When Pb2InVO6 [No. 25] (+2% biaxial strain parallel to (001), zero out-of-plane strain) is calculated with DFT (LDA), the E(ε) − E(0) is 8.700 meV atom⁻¹ and the average in-plane stress (σ_xx + σ_yy)/2 (tensile > 0) is 4.727 GPa.

We ran MACE-MPA-0+D3(BJ) (machine-learned potential) on Sn2GeSiO8 [C2] (-1% biaxial strain in the (001) plane) and found that its E(ε) − E(0) is 0.206 meV atom⁻¹ and its average in-plane stress (σ_xx + σ_yy)/2 (tensile > 0) is -0.205 GPa.

When Sn2PtS3Se3 [Cm] (+2.4% biaxial strain in the (001) plane) is calculated with optB88-vdW, the E(ε) − E(0) is 10.27 meV atom⁻¹ and the average in-plane stress (σ_xx + σ_yy)/2 (tensile > 0) is 2.812 GPa.

We ran PBE+D3(BJ) on AsNbO4 [No. 31] ([001] axis strained by +2.4%, remaining dimensions unchanged) and found that its E(ε) − E(0) is 0.699 meV atom⁻¹ and its σ_uniaxial (tensile > 0) is 0.953 GPa.

When In3GaAl2N6 [Cm] (-1% biaxial strain in the (100) plane) is calculated with MACE-MPA-0 (machine-learned potential), the E(ε) − E(0) is 2.058 meV atom⁻¹ and the average in-plane stress (σ_xx + σ_yy)/2 (tensile > 0) is -2.489 GPa.

We ran DFT-PBEsol on Lu2ScAlO6 [R-3] (+1.5% shear strain between [1-100] and [0001]) and found that its E(ε) − E(0) is 0.503 meV atom⁻¹ and its shearing stress (τ) is 0.940 GPa.

We ran SevenNet-0 (machine-learned potential) on ilmenite-type MgSnO3 ([0001] axis strained uniaxially by -0.75%) and found that its E(ε) − E(0) is 0.338 meV atom⁻¹ and its σ_uniaxial (tensile > 0) is -1.217 GPa.

When Mg2GeSiN4 [Pc] (+0.75% uniaxial strain along [010]) is calculated with PET-OMat-S (machine-learned potential), the E(ε) − E(0) is 0.416 meV atom⁻¹ and the σ_uniaxial (tensile > 0) is 1.619 GPa.

When NbTi3C4 [Pmmm] (-2.4% biaxial strain in the (001) plane) is calculated with DFT-PBEsol, the E(ε) − E(0) is 24.99 meV atom⁻¹ and the average in-plane stress (σ_xx + σ_yy)/2 (tensile > 0) is -16.20 GPa.

When SnGe3Te4 [No. 12] ([001] axis strained uniaxially by -1.6%) is calculated with DFT-PBEsol, the E(ε) − E(0) is 1.689 meV atom⁻¹ and the σ_uniaxial (tensile > 0) is -1.159 GPa.

When GeSi3C3Sn [No. 156] ([1-100] axis strained uniaxially by -0.5%) is calculated with MACE-MPA-0 (machine-learned potential) (remark: doubtful: it relaxed to a cell whose proportions differ from the given one's by over 8%), the E(ε) − E(0) is 0.140 meV atom⁻¹ and the σ_uniaxial (tensile > 0) is -0.632 GPa.

When NaCO2 [No. 14] ([010] axis strained uniaxially by -1%) is calculated with WC, the E(ε) − E(0) is 0.278 meV atom⁻¹ and the σ_uniaxial (tensile > 0) is -0.743 GPa.

When Ga2Al2P3As [No. 38] ([010] axis strained uniaxially by +1.2%) is calculated with GFN1-xTB (tight binding), the E(ε) − E(0) is 0.866 meV atom⁻¹ and the σ_uniaxial (tensile > 0) is 1.082 GPa.

We ran DFT (LDA) on Chevrel phase LuMo6S8 (+2.4% biaxial strain parallel to (0001), zero out-of-plane strain) and found that its E(ε) − E(0) is 11.89 meV atom⁻¹ and its average in-plane stress (σ_xx + σ_yy)/2 (tensile > 0) is 4.548 GPa.

When In2AlAsSb2 [No. 156] (+1.6% biaxial strain parallel to (0001), zero out-of-plane strain) is calculated with DFT-PBE, the E(ε) − E(0) is 5.010 meV atom⁻¹ and the average in-plane stress (σ_xx + σ_yy)/2 (tensile > 0) is 1.516 GPa.

We ran PET-MAD-S 1.6 (machine-learned potential) on CdZnTe2 [No. 25] ((001) biaxial strain, ε = +1%) and found that its E(ε) − E(0) is 1.000 meV atom⁻¹ and its average in-plane stress (σ_xx + σ_yy)/2 (tensile > 0) is 0.494 GPa.

We ran DFT (LDA) on ZrGeO4 [No. 119] ((110) biaxial strain, ε = -1.5%) and found that its E(ε) − E(0) is 4.062 meV atom⁻¹ and its average in-plane stress (σ_xx + σ_yy)/2 (tensile > 0) is -3.492 GPa.

When TaNbP2 [No. 44] (+2.4% biaxial strain parallel to (010), zero out-of-plane strain) is calculated with SevenNet-0 (machine-learned potential), the E(ε) − E(0) is 21.81 meV atom⁻¹ and the average in-plane stress (σ_xx + σ_yy)/2 (tensile > 0) is 8.371 GPa.

We ran DFT-PBE on theta-Al2O3 (+1.5% biaxial strain parallel to (001), zero out-of-plane strain) and found that its E(ε) − E(0) is 5.825 meV atom⁻¹ and its average in-plane stress (σ_xx + σ_yy)/2 (tensile > 0) is 6.295 GPa.

We ran PBE+D3(BJ) on BiSbSe2Te [No. 160] ([1-100] axis strained uniaxially by +2%) and found that its E(ε) − E(0) is 2.105 meV atom⁻¹ and its σ_uniaxial (tensile > 0) is 1.181 GPa.

We ran DFT-PBE on LiBaAs [No. 187] ((0001) biaxial strain, ε = +1.2%) and found that its E(ε) − E(0) is 2.049 meV atom⁻¹ and its average in-plane stress (σ_xx + σ_yy)/2 (tensile > 0) is 1.024 GPa.

We ran Stillinger-Weber (force field) on hexagonal GaN ((11-20) biaxial strain, ε = +1.5%) and found that its E(ε) − E(0) is 6.181 meV atom⁻¹ and its average in-plane stress (σ_xx + σ_yy)/2 (tensile > 0) is 5.720 GPa.

When NaLiTaNbO6 [No. 5] ((100) biaxial strain, ε = +2%) is calculated with SevenNet-l3i5 (machine-learned potential), the E(ε) − E(0) is 4.427 meV atom⁻¹ and the average in-plane stress (σ_xx + σ_yy)/2 (tensile > 0) is 2.559 GPa.

We ran DFT-PBE on Al4GaP4Sb [No. 8] (-4.5% biaxial strain parallel to (001), zero out-of-plane strain) and found that its E(ε) − E(0) is 53.21 meV atom⁻¹ and its average in-plane stress (σ_xx + σ_yy)/2 (tensile > 0) is -9.192 GPa.